First-principles data

When Cu(HSO4)2 (P2_1/c) is calculated with r²SCAN+U+rVV10, the formation energy per atom is -1.29 eV/atom.

We ran r²SCAN+rVV10 on cubic Rb3Sb and found that its V/N is 41.8 Å³/atom.

Experimentally, MgTiO3 (R-3) has a density of 3.896 g/cm³ (geikielite, ilmenite type, 299 K, X-ray diffraction). We ran r2SCAN meta-GGA on geikielite (MgTiO3) and found that its density ρ is 3.90 g/cc, its decomposition energy ΔEd (compound minus competing phases) is -20 meV/atom and its cohesive energy is 6.22 eV/atom.

When the (102) surface plane of L10 FePt is calculated with r2SCAN meta-GGA, the E_vac − EF is 4.22 eV.

When the (120) surface plane of SrBeF4 (P2_1/c) is calculated with r2SCAN meta-GGA, the surface formation energy is 0.50 J/m^2.

When MgVO2 (R-3m) is calculated with HSE06 hybrid DFT, the calculated E_gap is 3.18 eV.

When the (001) surface of BaHf4N6 (P2/m) is calculated with r2SCAN meta-GGA, the ionisation energy is 1.24 eV.

We ran the study of adsorption in HSE06 (starting from r²SCAN's structures) on the (11-20) surface plane of wurtzite ZnS (P6_3mc) and found that its E_ads of CO (HSE06) is -0.23 eV.

We ran r2SCAN meta-GGA on Ti2Sn2N (P6_3/mmc) and found that its V/N is 16.8 Å³/atom.

We ran r²SCAN+rVV10 on CuMg4O5 (I4/m) (face: (0 0 1)) and found that its weighted surface energy of the Wulff shape is 1.06 J/m^2, its largest {hkl} Wulff area fraction is 70 %, its flatness of the Wulff polyhedron is 1, its crystal elongation from the Wulff construction is 1.19, its ECS sphericity is 0.80 and its formation energy at a particle size of 5 nm is -2.446 eV/atom.

When LiBa4B3N6 (Im-3m) is calculated with r²SCAN+rVV10, the net magnetic moment μ is 0.00 Bohr magnetons per atom.

We ran r²SCANh on Zn15PbSn8Si8As32 (P-4) and found that its net magnetic moment μ is 0.00 Bohr magnetons per atom.

When the (001) surface plane of CaLaSi2 (Pmmn) (another termination) is calculated with r2SCAN meta-GGA, the surface formation energy is 0.70 J/m^2.

When the (0001) surface of delta-Ni2Al3 (P-3m1) (no spin) is calculated with r2SCAN meta-GGA, the E_vac − EF is 4.39 eV.

When the (001) surface plane of CsLa3SnTe3 (P2_1/m) is calculated with r2SCAN meta-GGA (remark: may be polar), the surface formation energy is 0.64 J/m^2.

When Na3Ba2Th3F18 (Cm) is calculated with r²SCAN+rVV10, the V/N is 15.2 Å³/atom.